Ba2NF (Cccm) / r2SCAN meta-GGA / volume per atom: 23.0 Å³ per atom
Li2MgSnSe4 (P2/m) / r²SCAN+rVV10 / volume per atom: 20.7 Å³ per atom
titanium ruthenium silicide Ti8Ru3Si5 (I422) / r2SCAN meta-GGA / volume per atom: 14.8 Å³ per atom
nickel copper hydride Ni3CuH2 (Cmmm) / r2SCAN meta-GGA / volume per atom: 7.9 Å³ per atom